At the DFT-r2SCAN level, AlIn3PAs2Sb (Amm2) shows a density of 6.198 g/cm³, a mean distance to the nearest neighbour of 2.705 Å, a lattice constant a of 3.930 Å, a lattice constant b of 8.125 Å, a lattice constant c of 11.31 Å and a mean distance from In to its 6 nearest neighbours of 2.875 Å.

At the PET-MAD-S 1.6 (machine-learned potential) level, P substituting for Si (site 1 of 8) in GeSi2 (P3m1) (substituted fraction x = 1/32) shows a substitution energy of 0.3 eV.

At the DFT-r2SCAN level, Sb substituting for Si in pyrite-type SiP2 (Pa-3) (1 in 8) (remark: doubtful: it includes the strain energy of another functional's geometry) shows a substitution energy of 1.6 eV.

At the DFT-PBEsol level, a (11-20) slab of Ti-Sn compound Ti2Sn (P63/mmc) (film thickness 4.7 Å) shows a mean distance to the nearest neighbour of 2.744 Å, a distance between the film's outermost nuclei of 2.876 Å and a shortest distance between two atoms of 2.708 Å.

According to MS2, monoclinic BaBiO3 (C2/m) has a density of states within about 0.4 eV of the Fermi level of 0.064 states/eV per atom.

According to DFT-PBEsol, a neutral Si vacancy in GeSiO4 (Pc) (supercell size: 24 atoms) has a net spin moment of the cell of 4 μB and a largest spin moment on one atom of 0.807 μB.

According to DFT-PBE, a neutral Mg vacancy (site 1 of 2) in Mg2GeSiN4 (P21) (32-atom cell, from the pure elements) (remark: doubtful: it includes the strain energy of another functional's geometry) has a formation energy of 6.1 eV.

At the DFT-PBE level, a (110) slab of hafnium tin sulfide (HfSnS4) (Imma) (film thickness 10.4 Å) shows an electron affinity of 5.2 eV.

At the rev-vdW-DF2 level, a (11-20) slab of tin germanide (SnGe5) (P3m1) (6.3 Å film with H-terminated surfaces) shows a calculated smallest direct gap of 1.258 eV.

At the HSE06@PBE level, an atomically thin sheet of AsPTe3 (C2/m) (2-layer slab) shows a calculated smallest direct gap of 0.896 eV.

At the DFT (LDA) level, an atomically thin sheet of 1T-HfSe2 (2-layer slab) shows an ionization energy of 5.5 eV.

At the DFT-PBE level, the (100) surface of InGa2Bi3 (I-4m2) (7.0 Å film) shows a mean distance to the nearest neighbour of 2.823 Å, a distance between the film's outermost nuclei of 5.299 Å and a shortest distance between two atoms of 2.781 Å.

According to DFT-HSE06, CdHgTeSe (R3m) has a calculated band gap of 0.2 eV.

At the DFT-PBEsol level, Tl3VSe3S (R3m) shows a volume of 27 Å³ per atom.

According to DFT-r2SCAN, Hf6CN3 (Pm) has a lattice constant a of 5.577 Å, a lattice constant b of 3.221 Å, a lattice constant c of 7.998 Å and a β of the conventional cell of 103.4 °.

According to DFT-PBEsol, yttrium scandium indium nitride (YSc2InN4) (C2/m) (remark: without LO-TO splitting) has a highest zone-center phonon of 594 cm⁻¹.

According to DFT-PBEsol, HfZrCN (R3m) has a density of states within about 0.4 eV of the Fermi level of 0.244 states/eV per atom.

At the DFT-PBE level, TiRuGe2O8 (Imm2) shows a formation energy of -1.8 eV per atom.

At the HSE06@PBE level, rock-salt AlN(001) (film thickness 6.1 Å) shows an ionization energy of 5.7 eV. When AlN (P63mc) is measured, the ionisation energy is 9.5 eV (air-exposed epitaxial film, unchanged after sputter and anneal, synchrotron ARUPS).

According to PET-OMat-S (machine-learned potential), TaSiC2 (P3m1) has a volume of 12 Å³ per atom.

At the DFT (LDA) level, Se substituting for Sb (next to 1 Al and 3 Ga) in Ga2AlPSb2 (P3m1) (substituted fraction x = 1/8) shows a density of states within about 0.4 eV of the Fermi level of 0.173 states/eV per atom.

At the SevenNet-0 (machine-learned potential) level, a neutral Sn vacancy in tin hafnium oxide (SnHfO4) (Cmmm) (24-site supercell, all Δμ = 0 relative to the elemental phases) shows a formation energy of 10.9 eV.

At the DFT-r2SCAN level, Cd2HgSeTe2 (Imm2) shows a hole mass (harmonic mean over directions) of 0.104 m_e.

According to DFT-r2SCAN, a neutral H interstitial in Si-II (32-site supercell, all Δμ = 0 relative to the elemental phases) (remark: doubtful: it includes the strain energy of another functional's geometry) has a formation energy of 0.8 eV.

According to PBE+D3(BJ), an atomically thin sheet of 2H-SnS2 (4-layer slab) (remark: doubtful: differences from other cells or methods may come from unequal k-meshes, smearings or other settings) has a hole mass (harmonic mean over directions) of 1.905 m_e.

At the PBE0 level, TiSiC2 (R3m) shows a calculated widest gap near the Fermi level of 2.849 eV and a calculated gap between filled and empty levels of 2.849 eV.

At the DFT-PBE level, Ti2NbCN2 (Immm) shows a density of states within about 0.2 eV of the Fermi level of 0.364 states/eV per atom.

According to PBE0@PBE, an atomically thin sheet of Mg2H2O3 (P-3m1) (2-layer slab) has an ionization energy of 5.5 eV.

At the PET-OMat-S+D3(BJ) (machine-learned potential) level, an atomically thin sheet of PbTiCl3I3 (P3) (1 layer thick) shows a formation energy of -1.3 eV per atom.

According to r2SCAN+rVV10, an atomically thin sheet of Zr3S4Se2 (C2/m) (2-layer slab) has a hole mass (harmonic mean over directions) of 0.238 m_e.

At the HSE06@PBE level, a slab model of the (110) surface of cesium platinum bromide (Cs2PtBr6) (approximately 8 Å thick, indexed in the ordered unit cell, with F on the outermost Br sites) shows an electron affinity of 3.9 eV.

According to DFT-PBE, Ni substituting for Cr in copper aluminum chromium sulfide (CuAlCr4S8) (I-4m2) (substituted fraction x = 1/8) (remark: doubtful) has a substitution energy of 1.4 eV.